Simulation summary

* wolframite-type NiMoO4 (P2/c), at 20 GPa: mBJ total magnetic moment per atom 0.3 Bohr magnetons per atom
* Ag4SeF2 (P21/m): GGA-PBEsol formation energy from the elements -0.5 eV atom⁻¹
* rhombohedral MgBaSeSO$_{8}$ (#146), at 5 GPa: HSE lattice parameter along the a axis 4.888 Å, unit-cell parameter c 21.55 Å, volumetric mass density 4.476 g/cc, avg. NN distance r$_{NN}$ 1.698 Å, smallest first-neighbour distance of selenium 1.630 Å, distance from selenium to the furthest atom in its first coordination sphere 1.643 Å
* monoclinic copper cadmium tin selenide (Cu$_{2}$CdSnSe$_{4}$) (#5): r²SCAN lattice parameter along the a axis 8.205 Å, length of lattice vector b 11.69 Å, unit-cell parameter c 5.801 Å, volumetric mass density 5.691 g/cc, avg. NN distance r$_{NN}$ 2.466 Å [experiment: Cu2CdSnSe4 (stannite, I-42m): density 5.77 g/cm³ (298 K)]
* PbSnSeTe (Pmm2), -1.2% biaxial strain in the (001) plane: SOGGA theoretical E$_{gap}$ 0.0 eV
* V3PdCu (I4mm), +1.5% biaxial strain in the (001) plane: r²SCAN atomic volume 13 Å3/atom
* monoclinic AsS$_{2}$ (#12): HSE06+D3 atomic volume 22 Å3/atom
* Ag4Cl2IBr (I-4): HSE atomic volume 31 Å3/atom
* monoclinic MoTa$_{7}$ (#12): EAM (force field) shear modulus (VRH average) 73.21 GPa, E$_{Hill}$ 195.7 GPa, ν (Hill average) 0.337, polycrystalline P-wave velocity 4.308 km/s, polycrystalline transverse sound velocity 2.138 km/s, Debye temperature from elastic constants 274.3 K
* rhombohedral tetraarsenic triselenide (As$_{4}$Se$_{3}$) (#166): r2SCAN+D3(BJ) formation energy from the elements -0.1 eV atom⁻¹
* tetragonal Al$_{3}$AgEu (#107): PBEsol+U electronic density of states near the Fermi level (within about 0.2 eV) 0.401 states/eV per atom, near-E$_{F}$ spin polarization 3.78 %, largest local magnetic moment (spin contribution) 6.720 μ_B
* WMoSi3C5 (R3m), -1.5% biaxial strain in the (0001) plane: MN15-L electronic density of states near the Fermi level (within about 0.2 eV) 0.319 states/eV per atom
* orthorhombic hafnium germanate (HfGeO$_{4}$) (#65): GW (G₀W₀@LDA) theoretical E$_{gap}$ 3.6 eV
* cubic perovskite NiTlF$_{3}$, +2% biaxial strain in the (110) plane, other dimensions held: r2SCAN+rVV10 (remark: doubtful: the result may have an error that comes from the set-up or the analysis) largest local magnetic moment (spin contribution) 1.749 μ_B
* orthorhombic MoW (#35), +3% biaxial strain in the (001) plane: WC electronic density of states near the Fermi level (within about 0.2 eV) 0.571 states/eV per atom, E$_{strained}$ − E$_{unstrained}$ 39.77 meV/atom, average in-plane stress (σ$_{xx}$ + σ$_{yy}$)/2 (tensile > 0) 12.91 GPa
* tetragonal PbCd$_{2}$S$_{3}$ (#139), on the lattice of Cd2HgS3: r²SCAN electronic density of states near the Fermi level (within about 0.2 eV) 0.071 states/eV per atom